Simulation summary

The (131) surface of Nb2B3 (Cmcm) was studied in the study of adsorption in HSE06 (starting from r2SCAN's structures), where its adsorption energy E_ads of H at the HSE06 level equals -0.645 eV, its HSE06 adsorption energy of CO equals -1.61 eV and its HSE06 adsorption energy of H relative to that of CO equals 0.96 eV.
the (001) NpK2O4 surface (I4/mmm, tetragonal) was studied in the study of adsorption in HSE06 (starting from r2SCAN's structures), where its adsorption energy E_ads of H at the HSE06 level equals -0.16 eV.
The (211) surface of Ta6SnSb (Pm-3) was studied in the study of adsorption in HSE06 (starting from r2SCAN's structures), where its adsorption energy E_ads of H at the HSE06 level equals -1.00 eV, its HSE06 adsorption energy of OH equals -1.659 eV and its HSE06 adsorption energy of H relative to that of OH equals 0.66 eV.
Within the study of adsorption in HSE06 (starting from r2SCAN+rVV10's structures), the (112) ordered InAs0.5P0.5 surface (P-4m2, tetragonal) is found to have an adsorption energy E_ads of H at the HSE06 level of 0.29 eV.
The (001) surface of Cd2GeSe4 (I-4) (slab: large) was studied in the study of adsorption in HSE06 (starting from r2SCAN's structures), where its adsorption energy E_ads of H at the HSE06 level equals 0.71 eV.
the (100) Ni4CaB4 surface (P42/n, tetragonal) was studied in the study of adsorption in HSE06 (starting from r2SCAN's structures), where its adsorption energy E_ads of H at the HSE06 level equals -0.56 eV.
Within the study of adsorption in HSE06 (starting from r2SCAN's structures), the (131) V5TiC6 surface (C2/m, monoclinic) is found to have an adsorption energy E_ads of H at the HSE06 level of -0.03 eV, a HSE06 adsorption energy of OH of -0.256 eV and a HSE06 adsorption energy of H relative to that of OH of 0.23 eV.
the (11-2) Nb5TiC4 surface (C2/m, monoclinic) was studied in the study of adsorption in HSE06 (starting from r2SCAN's structures), where its adsorption energy E_ads of H at the HSE06 level equals -1.19 eV, its adsorption energy E_ads of N at the HSE06 level equals -4.20 eV and its E_ads(H) − E_ads(N) (HSE06) equals 3.013 eV.
the (10-10) Al3Pt2La surface (P6/mmm, hexagonal) was studied in the study of adsorption in HSE06 (starting from r2SCAN's structures), where its adsorption energy E_ads of H at the HSE06 level equals -0.81 eV, its HSE06 adsorption energy of CO equals -0.974 eV and its HSE06 adsorption energy of H relative to that of CO equals 0.16 eV.
the (001) CuPbAgTe3 surface (P21/m, monoclinic) was studied in the study of adsorption in HSE06 (starting from r2SCAN+rVV10's structures) (remark: at this coverage), where its adsorption energy E_ads of H at the HSE06 level equals 0.311 eV and its HSE06 adsorption energy of H relative to that of CO equals 0.38 eV.
Within the study of adsorption in HSE06 (starting from r2SCAN's structures), the (010) Zn3SeS2 surface (Cc, monoclinic) is found to have an adsorption energy E_ads of H at the HSE06 level of 1.75 eV.
the (001) SnHg2Se4 surface (I-4, tetragonal) was studied in the study of adsorption in HSE06 (starting from r2SCAN+rVV10's structures) (remark: at this coverage), where its adsorption energy E_ads of H at the HSE06 level equals 0.60 eV.
Within the study of adsorption in HSE06 (starting from r2SCAN's structures), the (10-10) ReHfSi surface (P-62m, hexagonal) is found to have an adsorption energy E_ads of H at the HSE06 level of -1.277 eV.
the (01-18) Hf4C3N surface (R-3m, rhombohedral) was studied in the study of adsorption in HSE06 (starting from r2SCAN's structures), where its adsorption energy E_ads of H at the HSE06 level equals -0.35 eV.
The (110) surface of Sr4Sb2O (I4mm) was studied in the study of adsorption in HSE06 (starting from r2SCAN+rVV10's structures) (remark: at this coverage), where its adsorption energy E_ads of H at the HSE06 level equals 0.46 eV.
Within the study of adsorption in HSE06 (starting from r2SCAN's structures), the (10-12) Nb5N6 surface (P63/mcm, hexagonal) is found to have an adsorption energy E_ads of H at the HSE06 level of -0.79 eV, an adsorption energy E_ads of S at the HSE06 level of -1.85 eV and an E_ads(H) − E_ads(S) (HSE06) of 1.06 eV.
Within the study of adsorption in HSE06 (starting from r2SCAN+rVV10's structures), the (100) AuAsTe surface (C2/m, monoclinic) is found to have an adsorption energy E_ads of H at the HSE06 level of 0.28 eV.
the (210) ordered Ge0.75Si0.25Te surface (Pmn21, orthorhombic) was studied in the study of adsorption in HSE06 (starting from r2SCAN+rVV10's structures) (remark: at this coverage), where its adsorption energy E_ads of H at the HSE06 level equals 0.20 eV.
the (01-12) AlScCO surface (R-3m, rhombohedral) was studied in the study of adsorption in HSE06 (starting from r2SCAN's structures) (remark: at this coverage), where its adsorption energy E_ads of H at the HSE06 level equals -0.18 eV.
Within the study of adsorption in HSE06 (starting from r2SCAN+rVV10's structures), the (100) AlGaSrTe4 surface (P4/nbm, tetragonal) is found to have an adsorption energy E_ads of H at the HSE06 level of 1.49 eV.
the (100) SnTl2Li2Te4 surface (Fmm2, orthorhombic) was studied in the study of adsorption in HSE06 (starting from r2SCAN+rVV10's structures), where its adsorption energy E_ads of H at the HSE06 level equals 1.18 eV.
the (11-20) ordered Ga0.5Al0.5Sb surface (R3m, rhombohedral) was studied in the study of adsorption in HSE06 (starting from r2SCAN+rVV10's structures) (remark: at this coverage), where its adsorption energy E_ads of H at the HSE06 level equals 0.48 eV.
Within the study of adsorption in HSE06 (starting from r2SCAN's structures), the (100) ordered Ga0.25Al0.75P surface (P-43m, cubic) (remark: at this coverage) is found to have an adsorption energy E_ads of H at the HSE06 level of 0.56 eV.
Within the study of adsorption in HSE06 (starting from r2SCAN's structures), the (110) surface of TiW3 (Fm-3m) is found to have an adsorption energy E_ads of H at the HSE06 level of -1.17 eV.